First-principles data

At the HISS level, an N vacancy near the interface of SiO2 on the polar faces of GaN (5.9 Å into the GaN from interface 2, the N face, (000-1), of GaN against SiO2) (remark: one site in one model; a metastable level in HSE06; an unsure charge correction; the same calculation in HSE06 missed its lab check) shows a transition level above valence band of GaN (+3/+2) of 1.20 eV.

At the TASK level, C substituting for N near the interface of Al2O3 on GaN(0001) (distance from interface 1 1.5 Å, within GaN, (0001) Ga-face in contact with Al2O3) (remark: one site in one model; one charge is only metastable; includes a wider rearrangement of the stack; its depth differs with its charge; the same calculation in HSE06 missed its lab check) shows a transition level above valence band of GaN (+5/+4) of -1.01 eV, a transition level above valence band of GaN (+4/+3) of -0.41 eV and a transition level above valence band of GaN (+3/0) of -0.05 eV.

According to TASK, an N vacancy with added H and F near the interface of Si3N4 on the polar faces of GaN (a-Si3N4/GaN(0001) Ga-face, interface 1, 1.2 Å into the a-Si3N4) (remark: one site in one model; one charge is only metastable; the same calculation in HSE06 missed its lab check) has a transition level above valence band of GaN (+1/0) of 4.45 eV and a transition level above valence band of GaN (+1/-1) of 3.32 eV.